Computed values

Crystal  Space group  System  Theory  Remark  Result
β-Si3N4(0001) with 6.0 NH2 and 6.0 NH per nm²  -  band of the Si-N stretch of NH2 bonded to Hf and Si (the higher in wavenumber of 2 such; one mode per cell) at the reacting site after the step N-H* + N-Hf(NH2)3* → (N)2Hf(NH2)2* + NH3 (earlier: HfCl4 binds at N-H and loses Cl as HCl, then NH3 replaces the grafted group's Cl with NH2, releasing HCl (three times)), 1.5 nm² cell  PBEsol  not checked against measurements; the product may have lower forms  per-cell infrared absorption intensity for light polarized normal to the surface 25 km/mol
alpha-quartz silica  -  pair made of an interstitial F atom and a Hf atom occupying a Si lattice site, total spin moment of 1 μB in the 0 charge state and 0 μB in the -1 charge state, with a metastable structure in the 0 charge state  DD-r2SCAN  such values missed their lab check  emission linewidth at 0 K for electron capture by the 0 charge state 0.79 eV; PL band width W(0 K) for hole capture by the -1 state 0.64 eV
formation of surface-bound Al(CH$_3$CH(CH$_2$)CH$_3$)Cl and CH$_3$CH(CH$_2$)CH$_3$ species from adsorbed Al(CH$_3$CH(CH$_2$)CH$_3$)2Cl on the (110) face of RuAl terminated by aluminum and ruthenium  -  -  optB88-vdW//rev-vdW-DF2  this method puts whole depositions too far uphill  energy of reaction with all species adsorbed separately -0.11 eV
wurtzite gallium nitride  -  Bi atom occupying a Ga lattice site, +2 charge state, 1 × 10²⁰ defects per cm³, excluding scattering by free carriers, isotropic average  r2SCAN + T-matrix and Boltzmann transport  this method missed its lab check on dopants that give free carriers; the defect's scattering is probably a little low  phonon thermal conductivity k$_{ph}$ at 300 K for a Casimir length of 20 nm 15.6 W m⁻¹ K⁻¹; phonon thermal conductivity k$_{ph}$ at 300 K for a Casimir length of 100 nm 31.9 W m⁻¹ K⁻¹; phonon thermal conductivity k$_{ph}$ at 300 K for a Casimir length of 1000 nm 53.0 W m⁻¹ K⁻¹
the gas-phase protolysis Pt(CH3)2(CO)2 + N2H4 → Pt(NH2NH)(CH3)(CO)2 + CH4  -  -  CCSD(T)//ωB97X-D3(BJ)  the same calculation in ωB97M-V missed its lab check on activation energies; its basis overbinds saddles with such heavy atoms, so the barrier is probably too low  activation enthalpy ΔH‡ at 298 K for the singlet pathway from isolated reactants 172.7 kJ/mol
MoSi$_2$ growth on Si-terminated h-MoSi$_2$(10$\bar{1}$1) by thermal ALD with sequential Mo(PF$_3$)$_6$ and SiH$_2$I$_2$ pulses  -  doses: 10 Pa for 2 s then 100 Pa for 10 s, with 5 s purges  a mean-field microkinetic model on RPBE//rev-vdW-DF2 (worse than guessing on published processes)  this model missed its lab check; saturation is unsure, as dense layers rebuild the surface; no growth of MoSi2; that may be false, as this functional puts deposition too far uphill  net Mo deposition per ALD cycle at 400 °C 0.00 atoms/nm²; net Si deposition per ALD cycle at 400 °C 0.00 atoms/nm²
low-density a-SiO$_2$ with one extra Ga atom  -  energetically preferred site of each cell, arithmetic mean over cells  r2SCAN+rVV10 on r2SCAN geometries  not checked against measurements; the glass is a bond-switching model  transition level ε(+/0) measured from the VBM 4.61 eV
protolytic elimination of HI from SiH$_2$I$_2$ + CH$_3$C(O)OH to form SiH$_2$IOC(CH$_3$)(O) in the gas phase  -  -  PW6B95-D3(BJ)//ωB97X-D3(BJ)  -  enthalpy change from reactants to products at 298 K -6.1 kJ/mol
gaseous V(NtBu)Cl3⁺  -  doublet, cation of: (tert-butylimido)trichlorovanadium  ωB97X-D3(BJ)  the ion is at best metastable  largest Cl–V–N bond angle 107 degrees
activated complex through which SiH(CH$_3$)$_3$ and GeH$_4$ exchange ligands in the gas phase to form SiH$_2$(CH$_3$)$_2$ and GeH$_3$CH$_3$  -  on the singlet surface  ωB97X-D3(BJ)  -  forming Ge–C bond length 2.23 Å; MBO(Ge···C) for the bond being formed 0.50
bare β-Ga2O3(010)  -  surface Ga atom (bonded to 3 O, and to Cl of the adsorbate; 0.2 Å below the adsorbate-free surface's top heavy atom; one of 2 alike) beside reacted AlCl3 (split into AlCl2 (on Ga and O) and Cl (on Ga)), coverage 0.73 per nm²  r2SCAN on r2SCAN+rVV10 geometries  the surface is metastable, as it has a lower form; other products may be lower  Ga Bader charge (ground state) 1.82 e; net Bader charge of the core-ionized gallium atom, core-hole charge included 2.19 e; range (max − min) of Ga 2p3/2 shifts over like atoms in the initial-state approximation 0.12 eV
vanadium at the (11$\bar{2}$2)[1$\bar{1}$00] symmetric tilt grain boundary in hcp ruthenium  -  area per solute atom of 0.95 nm²  RPBE  only its sign in r2SCAN was checked against measurements  Rice-Wang ΔW$_{sep}$ per solute, most favorable free-surface site on either side of the fracture (< 0 embrittling) -0.31 eV
monoclinic HfO2  P21/c  C on O's site next to Sr on Hf's site, charge -1, spin 1/2, on the O site with 3 Hf at a mean 2.08 Å, about C1 symmetry  DD-PBE0 on HSE06 geometries  -  spin population summed over all C atoms 0.72 electrons; spin population summed over all Hf atoms 0.07 electrons; spin population summed over all O atoms 0.21 electrons; spin population summed over all Sr atoms 0.00 electrons
gaseous Nb(SiMe3)Cl3  -  name: trichloro(trimethylsilyl)niobium  ωB97M-V//ωB97X-D3(BJ)  not checked against measurements  EA_adiab 2.38 eV
clean rutile GeO$_2$(110) slab  -  ordered monolayer of the carboxylic acid C5H10O2 (R-COOH → RCOO* + H*, R = butyl, H* on a surface anion), 3.74 × 10¹⁴ molecules/cm², 2 per cell  r2SCAN+rVV10 on rev-vdW-DF2 geometries  this kind of calculation missed its lab check; sensitive to the slab's thickness; such changes were mostly too negative  surface-dipole contribution to the work function change on coating (vacuum-level step, no band bending) -2.48 eV
(0001) face of hexagonal La$_2$O$_3$, initially bare, after each of 1.7 O per nm² is replaced by 2 F  -  1.20 nm² surface cell  r2SCAN+rVV10  from a provisional projection  pre-modification mean ICOHP of the back bonds to O that survive, at surface La that becomes bonded to 1 added F -3.28 eV; mean ICOHP of the intact La–O back bonds after modification, for surface La bonded to 1 added F -3.42 eV
bixbyite In2O3  Ia-3  Zn on In's site next to Zr on In's site, charge +1, spin 1/2, on the In site with 6 O at a mean 2.19 Å and the In site with 6 O at a mean 2.19 Å, about C1 symmetry, nucleus: In with 6 O at 2.12 to 2.26 Å, 2.26 Å from the atom with the most spin  DD-PBE0 on HSE06 geometries  -  ¹¹⁵In nuclear quadrupole coupling constant 170 MHz; N↑ − N↓ in the atom's Voronoi cell -0.006 electrons
the reaction SiCl4* → SiCl3* + Cl* on Co/Si-terminated CoSi(100) precovered with 3.4 PF3 per nm²  -  1.17 nm² cell  harmonic transition-state theory on r2SCAN+rVV10//rev-vdW-DF2  the same calculation in rev-vdW-DF2 missed its lab check on clean surfaces' barriers; any barrier to entering the layer is left out; DFT didn't follow the whole path; the slab's lower magnetic state isn't used; may be too fast, as any rise to the separated fragments isn't counted  log10 of the reactive sticking coefficient at 300 °C, neglecting site blocking by the layer -1.2
Si–Si bond cleavage in the silicon cluster model SiH(SiH$_3$)(OH)-SiH$_3$ by HF$_2$⁻ in the presence of NH$_4$⁺ in aqueous solution  -  3 additional explicit water molecules, 1 M preassociated etchant, associative pathway  r2SCAN-D4/SMD//B3LYP-D4  this method missed its lab check  G$_{rel}$ of the reactant complex (RC) at 25 °C, with the infinitely separated reactants set to zero 17.6 kJ/mol; relative Gibbs free energy of TS1 (Si-F bond forming and 2 H transfers, 25 °C, separated reactants set to zero) 55.1 kJ/mol; G(adduct intermediate) − G(separated reactants) at 25 °C 40.0 kJ/mol; Gibbs free energy change from the separate reactants to transition state 2 (Si–Si bond rupture with 3 H transfers) at 25 °C 78.5 kJ/mol; Gibbs free energy change from the separated reactants to the product complex at 25 °C -89.0 kJ/mol
ZrO2  Pca21  interstitial Fe  HSE06  -  shortest Fe–O bond length, q = +4 1.81 Å; shortest Fe–O bond length, q = +3 1.92 Å; shortest Fe–O bond length, q = +2 1.88 Å; shortest Fe–O bond length, q = +1 1.93 Å; shortest Fe–O bond length, q = 0 1.91 Å; shortest Fe–O bond length, q = -1 1.96 Å
amorphous In-Zn-O with In:Zn = 1:2  -  O atom (bonded to 3 In and 1 Zn; to 2 In and 1 Zn without the defect; 3.34 Å from the defect) at an O vacancy holding two H (charge 0; as two H on metals; the missing O was bonded to 1 In and 3 Zn; nearest metals Zn at 1.8 Å, In at 1.8 Å, Zn at 2.2 Å, Zn at 2.7 Å and In at 3.2 Å)  HSE06 on r2SCAN geometries  such values missed their lab check; a learned potential made the glass  ¹⁷O quadrupolar coupling constant C_Q 1.83 MHz
CH$_3$–I bond-breaking step CH$_3$I* → CH$_3$* + I* on Al-terminated D023-ZrAl$_3$(110)  -  -  rev-vdW-DF2  not checked against measurements  energy of reaction with all species adsorbed separately -1.86 eV
antipolar orthorhombic (Pbca) HfO2 with Al on 12.5% of the cation sites and W on 6.25% of the cation sites  -  stress-free, one quasi-random Hf26Al4W2O64 cell  r2SCAN+rVV10  -  effective coordination of Al atoms 5.2; mean bond length of aluminum atoms 1.957 Å; effective coordination of Hf atoms 6.8; mean bond length of hafnium atoms 2.126 Å; effective coordination of W atoms 6.1; mean bond length of tungsten atoms 1.953 Å
clean rutile SnO$_2$(110) slab  -  ordered monolayer of the thiol C6H5F9S (R-SH → RS* + H*, R = 1H,1H,2H,2H-perfluorohexyl, H* on a surface anion), 2.33 × 10¹⁴ molecules/cm², 1 per cell  rev-vdW-DF2  not checked against measurements; sensitive to the slab's thickness  SAM formation energy per molecule vs the unfunctionalized surface and gas-phase precursor (negative if exothermic) -2.33 eV; ΔE$_{rxn}$ per unit area (vs uncoated surface + gas, negative if exothermic) -5.4 eV/nm²
bare Mo(110)  -  band of the up-and-down vibration of H bonded to three Mo (mixed with the in-plane vibration of H bonded to three Mo; the higher in wavenumber of 2 such; one mode per cell) at the reacting site after the step SiH3* → SiH2* + H* (earlier: SiH4 dissociates at its bond to H), 1.1 nm² cell  r2SCAN+rVV10  not checked against measurements; the product may have lower forms  per-cell infrared absorption intensity for light polarized normal to the surface 0.2 km/mol
the reaction IrF6* + H* → IrF5* + HF* on Si-terminated IrSi(011) (axes b < a < c) precovered with 10.2 H per nm²  -  1.57 nm² cell  harmonic transition-state theory on RPBE//rev-vdW-DF2  the barrier may be too low, as DFT didn't follow the whole path; DFT didn't follow the whole path; may be too fast, as any rise to the separated fragments isn't counted; further bonds break past the saddle  log10(k$_f$/s⁻¹) at 200 °C, per site at unit coverages -0.6; log10(k$_f$/s⁻¹) at 300 °C, per site at unit coverages 2.0; log10(k$_f$/s⁻¹) at 400 °C, per site at unit coverages 3.8
InF$_3$ (01$\bar{1}$2)  -  ligand transfer F* + HBr → Br* + HF, which hands Br to a top In atom (originally bonded to 6 F), 1.17 nm² surface cell  r2SCAN+rVV10  this method missed its lab check on barriers  forward activation barrier starting from the adsorbed reactant 0.12 eV; ΔE$_{TS}$ (relative to the separated reactants) -0.30 eV; E$_a$,rev (from the adsorbed products) 0.85 eV
Os$_2$Al$_3$  I4/mmm  freestanding 0.36 nm thick membrane with (101) surface orientation, made, 6 atomic layers, symmetric Al termination, as-cut d$_{12}$ = 0.59 Å to the subsurface Al layer, T = 300 K, I ∥ [1$\bar{1}$$\bar{1}$]  r²SCAN  not checked against measurements  conductance per unit width in the ballistic limit (Fermi energy shifted by -0.2 eV) 0.893 G₀/nm; conductance per unit width in the ballistic limit (Fermi energy shifted by -0.1 eV) 1.09 G₀/nm; conductance per unit width in the ballistic limit (Fermi energy shifted by +0.1 eV) 1.36 G₀/nm; conductance per unit width in the ballistic limit (Fermi energy shifted by +0.2 eV) 0.989 G₀/nm
otherwise H-saturated Si(110) surface  -  band of the bend of SiH bonded to three Si (4 modes per cell) beside the reacting site before the step SiHCl3(g) → SiHCl2* + Cl* (at two bonded surface atoms (bare Ge and bare Ge)), cell area 1.3 nm²  r2SCAN+rVV10  -  position of the band's lowest-lying mode in the harmonic approximation 614 cm⁻¹; ν̃_harm of the band's highest-wavenumber component 633 cm⁻¹
TS for S penetration into the Al/Co-terminated CoAl(110) surface  -  1.5 sulfur atoms per square nanometre, between its most stable site on the surface and its most stable site 2.15 to 4.3 Å down  rev-vdW-DF2  the saddle leads to a state with a displaced host atom  signed vertical distance of S above the clean slab's top atoms -4.10 Å; nearest-neighbor S–Co distance 1.94 Å; nearest-neighbor S–Al distance 2.04 Å; QTAIM charge of S -1.48 e
4H-silicon carbide  P6$_3$mc  pair made of a Si-on-C antisite defect and an As atom occupying a Si lattice site, 4H polytype, charge 0, spin 1/2, on the hexagonal site of C and the quasi-cubic site of Si, about Cs symmetry, nucleus: Si with 4 C at 1.86 to 1.89 Å, 2.81 Å from the atom with the most spin, mean of 2 alike  HSE06  this charge is never the stable one  N↑ − N↓ in the atom's Voronoi cell 0.025 electrons; s-orbital spin population in the atom's PAW sphere 0.002 electrons; d contribution to the site's PAW-sphere spin magnetisation 0.004 electrons
OsAl  Pm$\bar{3}$m  unsupported Ø 0.45 nm nanowire with [110] axial orientation, made, 5 atoms per unit cell, composition Al$_3$Os$_2$  RPBE on rescaled r2SCAN geometries  partly reconstructed from the ideal cut  g(E$_F$), electronic density of states per atom at the Fermi level 1.03 states/(eV atom)